1. CdSeO4 (Cmcm), +0.75% uniaxial strain along [100]: PBE directionally averaged hole effective mass (harmonic mean) 1.688 m₀, strain energy 0.218 meV atom⁻¹, stress along the uniaxial loading direction (positive for tension) 0.623 GPa
2. NaO3Cl (P21/m): PBE (remark: doubtful) directionally averaged hole effective mass (harmonic mean) 2.880 m₀